Simulation summary

Q: What does r2SCAN shifted to the HSE06 gap give for orthorhombic AgAlSnS4 (Imma, orthorhombic)?
A: The static refractive index n(0) is 2.64, the ε_inf is 6.98, the refractive index n (λ = 589 nm) is 2.82, the birefringence Δn at long wavelengths is 0.039, the birefringence (λ = 589 nm) is 0.130 and the lowest photon energy with direct absorption coefficient α_dir ≥ 1 μm⁻¹ is 1.50 eV.

Task: estimate the r2SCAN+U+rVV10 shifted to the HSE06 gap result for triclinic TlBiMn2Cl8 (P-1, triclinic).
Answer: static refractive index n(0) 1.96, ε_inf 3.84, refractive index n (λ = 589 nm) 2.02, birefringence Δn at long wavelengths 0.033, birefringence (λ = 589 nm) 0.041 and Abbe number (νd) 20

Q: What does r2SCAN shifted to the HSE06 gap give for orthorhombic Ca3H5Cl (Cmcm, orthorhombic)?
A: The static refractive index n(0) is 1.94, the ε_inf is 3.77, the refractive index n (λ = 589 nm) is 2.01, the birefringence Δn at long wavelengths is 0.024, the birefringence (λ = 589 nm) is 0.032 and the Abbe number (νd) is 18.

Task: estimate the r2SCAN+rVV10 shifted to the HSE06 gap result for triclinic C18H15Cl3N2Zn (P-1, triclinic).
Answer: static refractive index n(0) 1.87, ε_inf 3.51, refractive index n (λ = 589 nm) 1.95, birefringence Δn at long wavelengths 0.489, birefringence (λ = 589 nm) 0.577 and Abbe number (νd) 15

Task: estimate the r2SCAN+U shifted to the HSE06 gap result for Ag2FeScO4 (P-3m1).
Answer: static refractive index n(0) 2.35, ε_inf 5.51, refractive index n (λ = 589 nm) 2.50, birefringence Δn at long wavelengths 0.118, birefringence (λ = 589 nm) 0.169 and Abbe number (νd) 9.7

Q: What does r2SCAN shifted to the HSE06 gap give for rhombohedral GaRhF6 (R-3, rhombohedral)?
A: The static refractive index n(0) is 1.66, the ε_inf is 2.75, the refractive index n (λ = 589 nm) is 1.68, the birefringence Δn at long wavelengths is 0.014, the birefringence (λ = 589 nm) is 0.018 and the Abbe number (νd) is 38.

Task: estimate the r2SCAN shifted to the HSE06 gap result for orthorhombic Sr2Ga2O5 (Pbca, orthorhombic).
Answer: static refractive index n(0) 1.79, ε_inf 3.19, refractive index n (λ = 589 nm) 1.81, birefringence Δn at long wavelengths 0.002, birefringence (λ = 589 nm) 0.002 and Abbe number (νd) 43

Q: What does r2SCAN+U shifted to the HSE06 gap give for orthorhombic Na2Li3FeO4 (Pnnm, orthorhombic)?
A: The static refractive index n(0) is 1.71, the ε_inf is 2.92, the refractive index n (λ = 589 nm) is 1.74, the birefringence Δn at long wavelengths is 0.021, the birefringence (λ = 589 nm) is 0.023 and the Abbe number (νd) is 29.

Q: What does r2SCAN+U+rVV10 shifted to the HSE06 gap give for triclinic RbMgFe2Br8 (P1, triclinic)?
A: The static refractive index n(0) is 1.91, the ε_inf is 3.64, the refractive index n (λ = 589 nm) is 2.05, the birefringence Δn at long wavelengths is 0.032, the birefringence (λ = 589 nm) is 0.088 and the lowest photon energy with direct absorption coefficient α_dir ≥ 1 μm⁻¹ is 2.29 eV.

Task: estimate the r2SCAN+rVV10 shifted to the HSE06 gap result for triclinic C7H7BBr2O4 (P-1, triclinic).
Answer: static refractive index n(0) 1.80, ε_inf 3.23, refractive index n (λ = 589 nm) 1.86, birefringence Δn at long wavelengths 0.398, birefringence (λ = 589 nm) 0.483 and Abbe number (νd) 15

Task: estimate the r2SCAN+rVV10 shifted to the HSE06 gap result for triclinic C6H15BaO13P3 (P-1, triclinic).
Answer: static refractive index n(0) 1.66, ε_inf 2.75, refractive index n (λ = 589 nm) 1.68, birefringence Δn at long wavelengths 0.145, birefringence (λ = 589 nm) 0.165 and Abbe number (νd) 35

Task: estimate the r2SCAN shifted to the HSE06 gap result for monoclinic PrCuS2 (P2_1/c, monoclinic).
Answer: static refractive index n(0) 2.79, ε_inf 7.80, refractive index n (λ = 589 nm) 3.17, birefringence Δn at long wavelengths 0.111, birefringence (λ = 589 nm) 0.239 and lowest photon energy with direct absorption coefficient α_dir ≥ 1 μm⁻¹ 2.12 eV

Task: estimate the r2SCAN shifted to the HSE06 gap result for Rb2CoPu3O12 (R-3m).
Answer: static refractive index n(0) 2.29, ε_inf 5.24, refractive index n (λ = 589 nm) 2.48, birefringence Δn at long wavelengths 0.124, birefringence (λ = 589 nm) 0.166 and lowest photon energy with direct absorption coefficient α_dir ≥ 1 μm⁻¹ 2.52 eV

Q: What does r2SCAN shifted to the HSE06 gap give for rhombohedral Cs2Si(OH)6 (R-3, rhombohedral)?
A: The static refractive index n(0) is 1.57, the ε_inf is 2.46, the refractive index n (λ = 589 nm) is 1.58, the birefringence Δn at long wavelengths is 0.007, the birefringence (λ = 589 nm) is 0.008 and the Abbe number (νd) is 68.

Q: What does r2SCAN shifted to the HSE06 gap give for tetragonal CuF (copper(I) fluoride) (I4_1/amd, tetragonal)?
A: The static refractive index n(0) is 2.06, the ε_inf is 4.25, the refractive index n (λ = 589 nm) is 2.22, the birefringence Δn at long wavelengths is 0.011, the birefringence (λ = 589 nm) is 0.011 and the lowest photon energy with direct absorption coefficient α_dir ≥ 1 μm⁻¹ is 2.92 eV.

Task: estimate the r2SCAN+rVV10 shifted to the HSE06 gap result for rhombohedral K2AtCl (R-3m, rhombohedral).
Answer: static refractive index n(0) 1.72, ε_inf 2.96, refractive index n (λ = 589 nm) 1.76, birefringence Δn at long wavelengths 0.006, birefringence (λ = 589 nm) 0.006 and Abbe number (νd) 26

Task: estimate the r2SCAN+rVV10 shifted to the HSE06 gap result for monoclinic C7H6N2O3 (P2_1/c, monoclinic).
Answer: static refractive index n(0) 1.88, ε_inf 3.52, refractive index n (λ = 589 nm) 1.97, birefringence Δn at long wavelengths 0.518, birefringence (λ = 589 nm) 0.609 and Abbe number (νd) 10

Task: estimate the r2SCAN shifted to the HSE06 gap result for orthorhombic CsCuZrS3 (Cmcm, orthorhombic).
Answer: static refractive index n(0) 2.58, ε_inf 6.66, refractive index n (λ = 589 nm) 2.93, birefringence Δn at long wavelengths 0.412, birefringence (λ = 589 nm) 0.695 and lowest photon energy with direct absorption coefficient α_dir ≥ 1 μm⁻¹ 1.55 eV

Q: What does r2SCAN shifted to the HSE06 gap give for rhombohedral RbSr2IO6 (R-3, rhombohedral)?
A: The static refractive index n(0) is 1.74, the ε_inf is 3.03, the refractive index n (λ = 589 nm) is 1.76, the birefringence Δn at long wavelengths is 0.001, the birefringence (λ = 589 nm) is 0.002 and the Abbe number (νd) is 49.

Task: estimate the r2SCAN+rVV10 shifted to the HSE06 gap result for orthorhombic (ClO2)NbF6 (Pmmn, orthorhombic).
Answer: static refractive index n(0) 1.67, ε_inf 2.80, refractive index n (λ = 589 nm) 1.71, birefringence Δn at long wavelengths 0.158, birefringence (λ = 589 nm) 0.169 and Abbe number (νd) 27

Task: estimate the r2SCAN+U+rVV10 shifted to the HSE06 gap result for monoclinic CsCrBr3 (cesium chromium tribromide) (C2/c, monoclinic).
Answer: static refractive index n(0) 1.83, ε_inf 3.34, refractive index n (λ = 589 nm) 1.87, birefringence Δn at long wavelengths 0.039, birefringence (λ = 589 nm) 0.043 and Abbe number (νd) 22

Q: What does r2SCAN shifted to the HSE06 gap give for orthorhombic CsRbCuF4 (Cmcm, orthorhombic)?
A: The static refractive index n(0) is 1.53, the ε_inf is 2.34, the refractive index n (λ = 589 nm) is 1.55, the birefringence Δn at long wavelengths is 0.044, the birefringence (λ = 589 nm) is 0.066 and the Abbe number (νd) is 34.

Task: estimate the r2SCAN shifted to the HSE06 gap result for tetragonal KCuCl2F (I4/mcm, tetragonal).
Answer: static refractive index n(0) 1.86, ε_inf 3.45, refractive index n (λ = 589 nm) 1.96, birefringence Δn at long wavelengths 0.035, birefringence (λ = 589 nm) 0.029 and Abbe number (νd) 9.9

Task: estimate the r2SCAN shifted to the HSE06 gap + spin-orbit coupling result for pyrochlore bismuth platinate.
Answer: static refractive index n(0) 2.77, ε_inf 7.66, refractive index n (λ = 589 nm) 3.04, lowest photon energy with direct absorption coefficient α_dir ≥ 1 μm⁻¹ 2.29 eV, theoretical optical absorption onset relative to Eg 0.45 eV and lowest photon energy with direct absorption coefficient α_dir ≥ 10 μm⁻¹ 3.06 eV

Task: estimate the r2SCAN+rVV10 shifted to the HSE06 gap result for C13H14BrNO (P21).
Answer: static refractive index n(0) 1.75, ε_inf 3.08, refractive index n (λ = 589 nm) 1.80, birefringence Δn at long wavelengths 0.301, birefringence (λ = 589 nm) 0.345 and Abbe number (νd) 23

Task: estimate the r2SCAN+rVV10 shifted to the HSE06 gap result for monoclinic TlCdCl2F (P2_1/m, monoclinic).
Answer: static refractive index n(0) 1.88, ε_inf 3.54, refractive index n (λ = 589 nm) 1.92, birefringence Δn at long wavelengths 0.051, birefringence (λ = 589 nm) 0.057 and Abbe number (νd) 29

Task: estimate the r2SCAN+rVV10 shifted to the HSE06 gap result for monoclinic C11H14N2O2 (C2/c, monoclinic).
Answer: static refractive index n(0) 1.63, ε_inf 2.67, refractive index n (λ = 589 nm) 1.65, birefringence Δn at long wavelengths 0.149, birefringence (λ = 589 nm) 0.156 and Abbe number (νd) 55

Task: estimate the r2SCAN shifted to the HSE06 gap result for rhombohedral Sr2Ca(AsO4)2 (R-3m, rhombohedral).
Answer: static refractive index n(0) 1.76, ε_inf 3.11, refractive index n (λ = 589 nm) 1.78, birefringence Δn at long wavelengths 0.011, birefringence (λ = 589 nm) 0.011 and Abbe number (νd) 57

Task: estimate the r2SCAN+rVV10 shifted to the HSE06 gap result for trigonal RbNaGe2As2 (P3m1, trigonal).
Answer: static refractive index n(0) 3.16, ε_inf 10.0, refractive index n (λ = 589 nm) 3.88, birefringence Δn at long wavelengths 0.334, birefringence (λ = 589 nm) 1.136 and lowest photon energy with direct absorption coefficient α_dir ≥ 1 μm⁻¹ 1.12 eV

Task: estimate the r2SCAN shifted to the HSE06 gap result for monoclinic TlS2IO8 (C2/m, monoclinic).
Answer: static refractive index n(0) 1.80, ε_inf 3.26, refractive index n (λ = 589 nm) 1.85, birefringence Δn at long wavelengths 0.298, birefringence (λ = 589 nm) 0.339 and Abbe number (νd) 22

Q: What does r2SCAN shifted to the HSE06 gap give for monoclinic BeP2 (beryllium diphosphide) (P2_1/c, monoclinic)?
A: The static refractive index n(0) is 2.89, the ε_inf is 8.35, the refractive index n (λ = 589 nm) is 3.17, the birefringence Δn at long wavelengths is 0.086, the birefringence (λ = 589 nm) is 0.222 and the lowest photon energy with direct absorption coefficient α_dir ≥ 1 μm⁻¹ is 2.04 eV.

Task: estimate the r2SCAN+rVV10 shifted to the HSE06 gap result for C24H12Br2O6 (P-1).
Answer: static refractive index n(0) 1.81, ε_inf 3.26, refractive index n (λ = 589 nm) 1.85, birefringence Δn at long wavelengths 0.347, birefringence (λ = 589 nm) 0.389 and Abbe number (νd) 23